First-principles data

- N on O's site in amorphous In-Ga-Zn oxide (In:Ga:Zn = 1:2:1), mean over sites: DFT-r2SCAN (remark: a learned potential made the glass; not checked against measurements, and a related check on crystals missed; a single hole may be bound too weakly) transition level below conduction band (+1/0) 0.93 eV, transition level below conduction band (0/-1) 0.61 eV, transition level above valence band (+1/0) 0.65 eV, transition level above valence band (0/-1) 0.97 eV
- substitutional N on the O site in amorphous Ga-Zn-O (Ga:Zn = 5:1), at an O site with original Ga–O bond lengths of 1.82, 1.84 and 1.95 Å: HSE06 (relaxed in HSE06) (remark: a learned potential made the glass; not checked against measurements, and a related check on crystals missed; one site in one model; may include the glass's own relaxation; includes a lasting rearrangement of the glass) transition level below conduction band (+1/0) 0.38 eV, transition level above valence band (+1/-1) 2.60 eV, transition level above valence band (+1/0) 3.02 eV
- F on O's site in amorphous In-Ga-Zn oxide (In:Ga:Zn = 10:1:1), at an O site originally bonded to In at 2.08 Å, Zn at 2.09 Å, In at 2.11 Å, In at 2.52 Å: DFT-r2SCAN (remark: a learned potential made the glass; not checked against measurements; one site in one model; may include the glass's own relaxation; the ion has left its site, so it's more like an interstitial near a neutral vacancy; in a larger cell the conduction band may take its electrons) transition level below conduction band (+1/-1) -1.10 eV
- H_i in amorphous InGaZnO₄ with a low mass density of 5.24 g/cm³, S7 (168-atom structural model): DD-PBE0 (remark: a learned potential made the glass; not checked against measurements) transition level below conduction band (+1/-1, between each charge's most stable site, counting only the hydride at -1) -0.22 eV, transition level below conduction band (+1/-1, between each charge's most stable site) 0.36 eV
- substitutional N at the O site in a-InGaZnO with In:Ga:Zn = 2:3:1, O site originally coordinated by two Ga at 1.86 and 2.06 Å and two In at 2.20 and 2.23 Å: HSE06 (relaxed in HSE06) (remark: a learned potential made the glass; not checked against measurements, and a related check on crystals missed; one site in one model) transition level below conduction band (+1/0) 0.95 eV, transition level above valence band (+1/0) 1.95 eV
- one F atom replacing one O atom in a-In₂O₃, site average: DFT-HSE06 (remark: a learned potential made the glass; not checked against measurements; some sites trap no further electrons; some of its traps are shallow in r2SCAN, and may ionise in a larger cell) transition level below conduction band (+1/-1) -1.19 eV
- oxygen interstitial defect in amorphous In-Ga-Zn oxide of metal composition In:Ga:Zn = 2:1:3, at a site where it rests at charge 0 as a peroxide ion, with O bonded to In at 2.15 Å, In at 2.27 Å, and O bonded to Zn at 1.93 Å, Zn at 2.07 Å: DFT-r2SCAN (remark: a learned potential made the glass; not checked against measurements, and a related check on crystals missed; a single hole may be bound too weakly; one site in one model) transition level below conduction band (0/-1) 0.41 eV, transition level below conduction band (-1/-2) 0.55 eV, transition level above valence band (0/-1) 0.52 eV, transition level above valence band (-1/-2) 0.37 eV
- self-trapped holes (a peroxide at charge +2) in amorphous In-Zn oxide (In:Zn = 1:1), on atoms within a few Å of an O site at the top of the valence band, originally bonded to Zn at 1.90 Å, Zn at 1.92 Å, In at 2.13 Å: HISS (remark: a learned potential made the glass; not checked against measurements, and a related check on crystals missed; a single hole may be bound too weakly; one site in one model) transition level below conduction band (+1/0) 2.28 eV, transition level above valence band (+1/0) 0.55 eV
- Cl on O's site in amorphous In-Zn oxide (In:Zn = 1:5), at an O site originally bonded to Zn at 1.94 Å, Zn at 1.94 Å, Zn at 2.03 Å, Zn at 2.14 Å: DFT-HSE06 (remark: a learned potential made the glass; not checked against measurements; one site in one model; includes a lasting rearrangement of the glass) transition level below conduction band (+1/-1) -1.27 eV
- oxygen interstitial defect in amorphous In-Ga-Zn oxide of metal composition In:Ga:Zn = 2:1:2, site hosting a peroxide anion at net defect charge 0, cation–O distances 2.05 Å (Ga) and 2.24 Å (In) for one atom, 1.91 Å (Ga) and 2.21 Å (In) for the other: DD-PBE0 (remark: a learned potential made the glass; not checked against measurements, and a related check on crystals missed; one site in one model) transition level below conduction band (0/-2) 1.07 eV, transition level above valence band (0/-2) 2.15 eV
- substitutional N at the O site in a-InGaZnO with In:Ga:Zn = 5:1:3, where the host O had one 1.99 Å bond to Zn and two bonds to In of 2.05 and 2.09 Å: DFT-HSE06 (remark: a learned potential made the glass; not checked against measurements, and a related check on crystals missed; the RPA puts such levels lower in energy; one site in one model) transition level below conduction band (+1/-1) 0.52 eV
- substitutional N on the O site in amorphous Ga-Zn-O (Ga:Zn = 1:1), at the oxygen site bound to gallium at 1.84 and 1.86 Å and to zinc at 1.94 Å before defect formation: HISS (remark: a learned potential made the glass; not checked against measurements, and a related check on crystals missed; one site in one model) transition level below conduction band (+1/-1) 1.59 eV, transition level above valence band (+1/-1) 1.87 eV